Calculated properties

At the r²SCAN level, an O atom (bonded to 1 In and 3 Zn; 2.98 Å from the defect) at an O vacancy (charge +2; the missing O was bonded to 3 In and 1 Zn; nearest metals Zn at 1.8 Å, In at 2.5 Å, In at 2.7 Å, In at 2.7 Å and Zn at 3.0 Å) in a-In-Zn-O (cation ratio In:Zn = 1:1) (remark: not checked against measurements; a learned potential made the glass; includes a lasting rearrangement of the glass; without the cell's charged background, about 0.2 eV higher per unit of positive charge; with the core hole its sign may differ) shows an initial-state chemical shift of the O 1s binding energy from its mean in the defect-free film of 1.04 eV and a defect-induced initial-state shift in the O 1s binding energy of the same atom of 0.29 eV.
According to HSE06-D3(BJ)//r2SCAN+rVV10, the etch step (*Si)2(*SiF)SiF + ClF(g) → (*Si)2SiF2 + *SiClF (ClF breaking the Si-Si dimer bond) on F-terminated Si(100)-(2×1) (one F per dimer atom) (1.18 nm² cell) (remark: its k-points omit Γ, so the gap may be too wide; the molecule's second half may instead land elsewhere or escape) has a calculated bandgap of the thin slab with surface states in the adsorbed-product configuration of 1.91 eV.
According to LAK on r2SCAN geometries, 4H-SiC (P63mc) with a substitutional S concentration of 3.0×10²¹/cm³ (6.25% of Si lattice sites) (periodic array of neutral dopants, site beside 4 C (quasi-cubic), at the undoped r2SCAN lattice, site symmetry m, no spin-orbit coupling) (remark: not checked against measurements; one dopant per cell can't show mixed charge states) has a number of itinerant carriers in the host bands per dopant of 0.00.
At the r²SCAN level, F diffusion along the Σ11 (113)[1-10] symmetric tilt grain boundary in bcc Mo (remark: this method missed its lab check) shows a Q = E_f + Em along [1-10] (E_f = 0 if no defect must form) of 0.35 eV, a Q = E_f + Em along [33-2] (E_f = 0 if no defect must form) of 2.65 eV, a change in diffusion activation energy from bulk to boundary (direction of lowest activation energy) of -0.22 eV and a Qgb,min − Q_bulk + E_seg of -2.96 eV.
According to rev-vdW-DF2, a single Ti_Si defect 5.6 Å beneath the Si-terminated ZrSi2(021) surface (axes c < a < b, Ti relaxes off the site) has a z(Ti) − z(top atoms of clean surface) of -5.95 Å, a Ti offset from the lattice site of 0.91 Å, a Ti–Si NN distance of 2.73 Å, a Ti–Zr NN distance of 2.75 Å, a Bader effective charge of Ti of 0.80 e and a max. host atom displacement of 0.43 Å.
At the HSE06 on r2SCAN+rVV10 geometries level, a bilayer of GaSe-type Ga2SSe (S-Ga-Ga-Se from the bottom) on SnS2 in AbC BaaB stacking (sites lettered from the bottom, anions in capitals, strained to a common lattice) (remark: not checked against measurements) shows a calculated E_gap of 1.61 eV.
At the rev-vdW-DF2 with HSE06 band edges level, Pt_i in zinc-blende ZnS (F-43m) (with the pure elements as reservoirs) (remark: a lower state may be missing; not checked against measurements) shows a defect formation energy at mid-gap of 2.58 eV and a stable charge state q at midgap EF of 0.00 e.
At the binary-encounter-Bethe (BEB) theory on G0W0 levels//ωB97X-D3(BJ) level, gaseous RhF(OH) (name: fluoro(hydroxo)rhodium) (remark: not checked against measurements) shows a rate coefficient for ionization by electron impact (Maxwell–Boltzmann distribution, k_BT_e = 2 eV) of 1.8e-16 m³/s, a rate coefficient for ionization by electron impact (Maxwell–Boltzmann distribution, k_BT_e = 3 eV) of 1.6e-15 m³/s, a rate coefficient for ionization by electron impact (Maxwell–Boltzmann distribution, k_BT_e = 5 eV) of 1.1e-14 m³/s and a rate coefficient for ionization by electron impact (Maxwell–Boltzmann distribution, k_BT_e = 10 eV) of 5.8e-14 m³/s.
At the harmonic transition-state theory on rev-vdW-DF2 level, the reaction RhCp(CO)2* + O* → RhCp(CO)* + CO2* on Rh(100) (remark: this method missed its lab check on barriers; a ligand is bound by another atom than usual; an adsorbate's ring lies on the surface, and has nearly left its metal; only an estimate, as no saddle converged) shows a log10(k_rev/s⁻¹) at 300 °C, per site at unit coverages of 5.7.
At the r2SCAN + one-dimensional multiphonon theory with HSE06 coupling level, N_O in o-hafnia (Pca2_1) (on the O site with 3 Hf neighbours at a mean 2.10 Å, net spin 1 μB at charge +4 and 0 μB at charge +3) (remark: it has rearranged away from the named sites; one charge is never the lowest (negative U); the repulsion is overstated; such values missed their lab check badly, and real capture can be far faster) shows a direct multiphonon hole capture cross-section at 300 K, charge state +3 of 2.3e-23 cm².
According to rev-vdW-DF2, an ordered monolayer of the alcohol C10H5F17O (R-OH → RO* + ½ H2, R = 1H,1H,2H,2H-perfluorodecyl) on unmodified ruthenium (0001) (2.65 molecules per nm², 1 per cell) (remark: this kind of calculation missed its lab check) has a z_max(molecules) − z_max(uncoated surface), excluding H atoms of 11.2 Å.
At the HSE06 level, the N_O-N_O associate in rutile stannic oxide (P4_2/mnm) (charge -1, spin 1/2, about Cs symmetry, nucleus: O with 3 Sn at 2.06 to 2.07 Å, 2.95 Å from the atom with the most spin, mean of 2 alike) shows a smallest-magnitude principal value of the ¹⁷O hyperfine tensor of -0.16 MHz, an oxygen-17 hyperfine interaction tensor eigenvalue with the middle absolute value of -0.41 MHz, a largest-magnitude principal value of the ¹⁷O hyperfine tensor of -7.29 MHz and a core-polarization contribution to the ¹⁷O isotropic hyperfine coupling constant of 1.54 MHz.